## Pm-3m TmTl(111) on P21/c Ag2SiS3(10-1)
r²SCAN+rVV10 with HSE06 band edges results
remark: this method failed a lab check: a barrier's change between two metals on one substrate; 4f levels left out
Schottky barrier Φ$_n$: 1.04 eV
Schottky barrier Φ$_p$: 1.47 eV

## Sc$_5$Si$_3$(10$\bar{1}$1) (P6$_3$/mcm) deposited on ZnSb(001) (Pbca)
r²SCAN+rVV10 results
remark: this method failed a lab check: work of separation
interfacial work of separation: 1.84 J m-2

## I41/a CaMoO4(001) on P21 HfZrO4(001) [ferroelectric hafnia (100)]
r²SCAN+rVV10 results
interfacial work of separation: 2.19 J m-2
minimum distance across the interface d$_{min}$: 2.21 Å
interface dipole (ID): -0.81 eV

## interface between amorphous TiZrO$_4$ and Si
dielectric-dependent PBE0 results
remark: a learned potential made the glass; this method failed its lab check
calculated E$_g$ of the dielectric: 5.036 eV

## crystalline Nb$_3$ZrC$_4$/amorphous HfSiO$_4$ interface, interfacial oxygen 7 nm⁻²
r²SCAN with HSE06 band edges results
remark: a learned potential made the glass; doubtful
Schottky barrier Φ$_p$: 4.187 eV

## film of NdS(100) (Fm$\bar{3}$m) on NaNO$_3$(10$\bar{1}$4) (R$\bar{3}$c)
r²SCAN+rVV10 with HSE06 band edges results
remark: this method failed a lab check: a barrier's change between two metals on one substrate; 4f levels left out
Schottky barrier Φ$_n$: 0.52 eV
Schottky barrier Φ$_p$: 4.61 eV

## LaCuOSe(100) (P4/nmm) deposited on CsH(111) (Fm$\bar{3}$m)
r²SCAN+rVV10 results
interfacial work of separation: 0.56 J m-2
minimum distance across the interface d$_{min}$: 2.51 Å
interface dipole (ID): 1.88 eV

## ML WSSe (Se side down) supported on Au(100)
r²SCAN+rVV10 with HSE06 band edges results
remark: this method failed a lab check: a barrier's change between two contacts, against spectra
Schottky barrier Φ$_n$: 1.14 eV
Schottky barrier Φ$_p$: 0.79 eV

## N impurity on the O site at the Pt(110)/β-Ga$_2$O$_3$(100) interface, 1.89×10¹⁴ per cm²
r2SCAN results
remark: a nearly equal site gives another shift; an idealized interface; this method failed its lab check on Si and Ge
E$_{bulk}$ − E$_{interface}$ for a substitutional dopant on the O site of β-Ga$_2$O$_3$, with E$_{interface}$ taken at the main interface site: 1.64 eV
relative energy of the substitutional impurity on the O site in the sixth atomic layer of β-Ga$_2$O$_3$, referenced to the main interface site: 1.73 eV
ΔE for O substitution in atomic layer 5 of beta-Ga$_2$O$_3$ vs. the main interface site: 1.48 eV
relative energy of the impurity substituting for O in the first β-Ga$_2$O$_3$ atomic layer, referenced to the main interface site: 0.00 eV

## HfSi2 on Si(001), with segregated Ir
r²SCAN with HSE06 band edges results
remark: this method failed its lab check
Schottky barrier Φ$_n$: 0.32 eV
Schottky barrier Φ$_p$: 0.79 eV

## film of Pd(100) (Fm$\bar{3}$m) on Bi$_{12}$GeO$_{20}$(100) (I23)
r²SCAN+rVV10 with HSE06 band edges results
remark: this method failed a lab check: a barrier's change between two metals on one substrate
Schottky barrier Φ$_p$: 2.00 eV

## junction between Ga$_{0.25}$In$_{0.75}$As and Al$_{0.5}$In$_{0.5}$As, coherently strained to (001)-oriented InP
HSE06+SOC results
conduction band step from Ga0.25In0.75As to Al0.5In0.5As: 0.643 eV
valence band step from Al0.5In0.5As to Ga0.25In0.75As: 0.337 eV
calculated band gap E$_g$ of Ga0.25In0.75As: 0.448 eV
calculated band gap E$_g$ of Al0.5In0.5As: 1.429 eV